First-principles data

Task: estimate the HSE result for Sb2GaP3 (R3) (remark: without LO-TO splitting).
Answer: highest-frequency Γ mode without LO–TO splitting 310 cm-1

Task: estimate the rVV10 result for magnesium telluride (R-3m) (ε_[11-20] = +1%, uniaxial) (remark: without LO-TO splitting).
Answer: highest-frequency Γ mode without LO–TO splitting 244 cm-1

Task: estimate the r2SCAN+D3(BJ) result for OF2 (I41/amd) (at 1 GPa) (remark: without LO-TO splitting).
Answer: highest-frequency Γ mode without LO–TO splitting 1018 cm-1

Task: estimate the GGA-PBEsol result for GeVCSn (Cc) (5 GPa) (remark: without LO-TO splitting).
Answer: highest-frequency Γ mode without LO–TO splitting 613 cm-1

Q: What does PET-OMat-S (machine-learned potential) give for MgPb2Fe2S5 (R3m) (remark: without LO-TO splitting)?
A: The highest-frequency Γ mode without LO–TO splitting is 282 cm-1.

Q: What does r²SCAN give for PbZnSeTe (R3m) (remark: without LO-TO splitting)?
A: The highest-frequency Γ mode without LO–TO splitting is 193 cm-1.

Q: What does r²SCAN give for MnCo5Ni2 (I4/mmm) (on the lattice of MnCo5Pt2) (remark: without LO-TO splitting)?
A: The highest-frequency Γ mode without LO–TO splitting is 258 cm-1.

Task: estimate the r2SCAN+D3(BJ) result for NbWSSe3 (P3m1) (remark: without LO-TO splitting).
Answer: highest-frequency Γ mode without LO–TO splitting 387 cm-1

Task: estimate the PET-OMat-S (machine-learned potential) result for AuBiS2 (R-3m) ((0001) in-plane biaxial strain of -0.75%) (remark: without LO-TO splitting).
Answer: highest-frequency Γ mode without LO–TO splitting 375 cm-1

Q: What does r²SCAN give for ordered Hg0.25Zn0.5Cd0.25S0.25Se0.75 (Cm) ((001) in-plane biaxial strain of +0.75%) (remark: without LO-TO splitting)?
A: The highest-frequency Γ mode without LO–TO splitting is 267 cm-1.

Task: estimate the r2SCAN+rVV10 result for Mo2Pt2Se7Te (P3m1) (on the lattice of Zr2Pt2Se7Te) (remark: without LO-TO splitting).
Answer: highest-frequency Γ mode without LO–TO splitting 226 cm-1

Q: What does r²SCAN give for SrCaSb (I4/mmm) (at 8 GPa) (remark: without LO-TO splitting)?
A: The highest-frequency Γ mode without LO–TO splitting is 246 cm-1.

Q: What does GGA-PBEsol give for Al2TaC3 (P-3m1) ((10-10) in-plane biaxial strain of +2%) (remark: without LO-TO splitting)?
A: The highest-frequency Γ mode without LO–TO splitting is 658 cm-1.

Task: estimate the HSE12s result for TiNiCuAl (F-43m) (-0.5% biaxial strain in the (001) plane) (remark: without LO-TO splitting).
Answer: highest-frequency Γ mode without LO–TO splitting 315 cm-1

Q: What does GGA-PBEsol give for In7P2AsSb4 (R3m) (remark: without LO-TO splitting)?
A: The highest-frequency Γ mode without LO–TO splitting is 297 cm-1.

Q: What does PET-OMat-S (machine-learned potential) give for Ti3WN2 (Imm2) (remark: without LO-TO splitting)?
A: The highest-frequency Γ mode without LO–TO splitting is 650 cm-1.

Task: estimate the r²SCAN result for NaZn2AlS4 (I-42m) (remark: without LO-TO splitting).
Answer: highest-frequency Γ mode without LO–TO splitting 445 cm-1

Q: What does EAM (force field) give for NiAu5 (Cmmm) (remark: without LO-TO splitting)?
A: The highest-frequency Γ mode without LO–TO splitting is 149 cm-1.

Task: estimate the PET-OMat-S (machine-learned potential) result for V5Al (Cmmm) (remark: without LO-TO splitting).
Answer: highest-frequency Γ mode without LO–TO splitting 383 cm-1

Q: What does r²SCAN give for CuAgHgSnSe2Te2 (C2) (remark: without LO-TO splitting)?
A: The highest-frequency Γ mode without LO–TO splitting is 204 cm-1.

Task: estimate the r²SCAN result for ordered CdS0.2Se0.8 (I-4m2) (remark: without LO-TO splitting).
Answer: highest-frequency Γ mode without LO–TO splitting 261 cm-1

Task: estimate the GGA-PBEsol result for In6N2P3As (P3m1) (remark: without LO-TO splitting).
Answer: highest-frequency Γ mode without LO–TO splitting 507 cm-1

Q: What does HSE give for LiMn2GaO4 (I-42m) (remark: not the ground state; without LO-TO splitting)?
A: The highest-frequency Γ mode without LO–TO splitting is 645 cm-1.

Task: estimate the HSE result for C49 hafnium disilicide (Cmcm) (remark: without LO-TO splitting).
Answer: highest-frequency Γ mode without LO–TO splitting 451 cm-1

Task: estimate the HSE result for Ti2CoAl3 (R-3m) (2 GPa) (remark: without LO-TO splitting).
Answer: highest-frequency Γ mode without LO–TO splitting 556 cm-1

Task: estimate the PET-OMat-S (machine-learned potential) result for TiPd5Sb (P4/mmm) (remark: without LO-TO splitting).
Answer: highest-frequency Γ mode without LO–TO splitting 226 cm-1

Q: What does r²SCAN give for NaAg2InCl6 (R3) ((0001) in-plane biaxial strain of -1.5%) (remark: without LO-TO splitting)?
A: The highest-frequency Γ mode without LO–TO splitting is 275 cm-1.

Task: estimate the HSE result for KAgH2F4 (I422) (remark: without LO-TO splitting).
Answer: highest-frequency Γ mode without LO–TO splitting 1338 cm-1

Task: estimate the r²SCAN result for ZrIr2Zn (P4/mmm) ((110) in-plane biaxial strain of +1.5%, no out-of-plane cell relaxation) (remark: without LO-TO splitting).
Answer: highest-frequency Γ mode without LO–TO splitting 211 cm-1

Task: estimate the PET-MAD-S 1.6 (machine-learned potential) result for Au3Cu5 (Cmmm) (remark: without LO-TO splitting).
Answer: highest-frequency Γ mode without LO–TO splitting 201 cm-1

Q: What does PET-MAD-S 1.6+D3(BJ) (machine-learned potential) give for SbSeCl (C2/m) (+1% biaxial strain in the (100) plane) (remark: without LO-TO splitting)?
A: The highest-frequency Γ mode without LO–TO splitting is 224 cm-1.

Q: What does PET-OMat-S (machine-learned potential) give for IrRhCdAl (F-43m) (remark: without LO-TO splitting)?
A: The highest-frequency Γ mode without LO–TO splitting is 243 cm-1.